DFT results

When a surface Si atom (bonded to 3 Si, and to C of the adsorbate; 0.3 Å below the adsorbate-free surface's top heavy atom) beside reacted Si(OEt)4 (split into C6H15O3Si (on Si) and C2H5O (on Si)) on bare Si(100), with buckled dimers (p(2×2)) (coverage 0.85 per nm²) is calculated with r2SCAN ΔSCF on r2SCAN+rVV10 geometries (remark: its lab check passed, but had no case like this; other products may be lower), the binding energy E_b of the silicon 2p3/2 level with respect to the vacuum level of the surface without adsorbates (calibrated to one measured line) is 104.64 eV, the silicon 2p3/2 core-electron binding energy shift (ΔCEBE) from the same level in the substrate is 0.40 eV, the Si 2p3/2 core-level shift excluding final-state screening, relative to the same line of the substrate is 0.22 eV and the ΔBE_final(Si 2p3/2) vs. substrate peak is 0.18 eV.